First-principles data

- gaseous V(SiH3)3, name: tris(silyl)vanadium: ωB97X-D3(BJ) shortest V-Si distance (center to ligand) 2.243 Å, longest V-Si distance (center to ligand) 2.498 Å, smallest Si-V-Si angle 80 degrees, largest Si-V-Si angle 90 degrees